With r2SCAN, we obtain for Zn-site Ba in GaInZnO<sub>4</sub> (#160) a Ba–O nearest-neighbour bond length for charge +1 of 2.30 angstrom, an off-centre displacement of the Ba atom at charge +1 of 0.38 angstrom, a Ba–O nearest-neighbour bond length for charge 0 of 2.34 angstrom and an off-centre displacement of the Ba atom at charge 0 of 0.39 angstrom.